Simulation summary

| Formula | Symmetry | Case | Method | Remark | Result |
|---|---|---|---|---|---|
| TiNbGe4 | F222 | (110) surface, 8.6 Å film | GGA-PBE | doubtful: it includes the strain energy of another functional's geometry | surface energy σ 1.70 J/m2 |
| ordered Ge1.5Si1.5N4 | #9 | C_{N} defect (site 4 of 8), 1 in 16 | PBE+D3(BJ) | doubtful | calculated largest energy gap near the Fermi level 1.345 eV |
| Ta3NbC3Si | #71 | - | r²SCAN | - | a-axis length 4.647 Å; b lattice parameter 4.685 Å; cell parameter along the c axis 9.247 Å |
| Cd4Hg2SeSTe4 | C2 | - | Stillinger-Weber (force field) | - | cell volume per atom 31.3 Å^3/atom |
| CrB-type CaSi | Cmcm | (001) surface, 7.7 Å film | r²SCAN | - | E_vac − EF 3.53 eV |
| MgSnZn6O8 (magnesium tin zinc oxide) | #8 | - | GGA-PBEsol | - | calculated VBM–CBM gap 0.00 eV |
| CuTaO3 (copper tantalum oxide) | #63 | V_{Cu}^{×} defect, 30-atom cell, from the pure elements | MACE-MPA-0 (machine-learned potential) | - | defect formation energy -0.48 eV |
| ordered GaP0.8Sb0.2(100) slab | #119 | 7.9 Å film | GGA-PBEsol | - | average nearest-neighbour interatomic distance 2.364 Å; distance between the top and bottom atomic planes of the slab 6.900 Å; shortest nearest-neighbor distance 2.319 Å |
| rock-salt NaBr | - | O_{i}^{×} defect, 32-atom cell, Na-rich | PBE+D3 | doubtful: it includes the strain energy of another functional's geometry | defect formation energy 0.78 eV |
| PdTa2S3Se3 | #8 | sheet, 1 layer | PBE+D3(BJ) | - | average nearest-neighbour interatomic distance 2.456 Å; vertical distance between the top and bottom atoms 3.863 Å; a-axis length 3.294 Å; b lattice parameter 18.54 Å |
| MnSnO3 | R32 | - | SevenNet-l3i5 (machine-learned potential) | not the ground state | shear modulus (VRH average) 47.84 GPa; polycrystalline Young's modulus (Hill) 129.1 GPa; elastic stiffness coefficient c11 217.9 GPa; elastic stiffness coefficient c12 127.9 GPa; elastic stiffness coefficient c13 97.14 GPa; elastic stiffness coefficient c33 209.3 GPa |
| MnCoSb6 | C2/m | - | GGA-PBE | - | density of electronic states g(E) within roughly 0.4 eV on either side of the Fermi level 0.403 states/eV per atom; spin polarisation near the Fermi level -76.97 %; maximum local spin moment 2.564 Bohr magnetons |